Calculated properties

gaseous SiCl⁻, triplet, anion of: chlorosilylidyne radical by r2SCAN-D4//ωB97X-D3(BJ) (remark: the singlet is spin-contaminated, so the true gap is probably about twice this) -> singlet–triplet electronic energy gap (E_S − E_T) 0.18 eV